First-principles data

According to r²SCAN+rVV10, ZrTiBi4 (I422) has a reflectance (λ = 450 nm) of 58 %, a reflectance (λ = 550 nm) of 58 %, a reflectance (λ = 633 nm) of 58 % and a reflectance (λ = 650 nm) of 58 %.